First-principles data

Hf_ad on Hf/Si-terminated C49-HfSi₂(001), bulk-terminated surface by r2SCAN + transition-state theory with r2SCAN vibrations (remark: this method missed its lab check on pure metals' adatoms; its lowest form is Hf on Si's site plus Si adatom; a lower path may exist; uses lower magnetic states in which it wasn't relaxed; this ideal face wouldn't be stable in equilibrium) → log10 of the defect's own diffusion coefficient in cm²/s at 300 °C (across [100]) -30.9, log10 of the surface mass-transport diffusivity δD in cm³/s at 100 °C (across [100], stoichiometric crystal) -83.0, log10 of the surface mass-transport diffusivity δD in cm³/s at 300 °C (across [100], stoichiometric crystal) -56.8, log10 of the surface mass-transport diffusivity δD in cm³/s at 400 °C (across [100], stoichiometric crystal) -49.6
dissociation of adsorbed Mo(NH)F₅ into adsorbed MoNF₅ and H on Mo/N-terminated β-Mo₂N(001) by RPBE//rev-vdW-DF2 → activation barrier from the adsorbed reactant 0.78 eV